r2SCAN gives monoclinic Na₂CrOCl₅ (space group No. 8) (remark: doubtful) a mean electron mass of 8.46 m_e.

PET-OMAD-S (machine-learned potential) gives trigonal GeSn₂Se₂Te (space group No. 156) a shear modulus (Hill average) of 20.20 GPa, a Young's modulus (Hill average) of 52.14 GPa, an elastic constant C11 of 76.68 GPa, an elastic constant C12 of 22.67 GPa, an elastic constant C13 of 33.18 GPa and an elastic constant C33 of 47.43 GPa.

HSE06 gives BaPdO3 (space group P63mc) a theoretical band gap of 3.48 eV.

PBEsol gives rhombohedral SrCaNiGa (space group No. 160) an elastic Debye temperature of 153.0 K.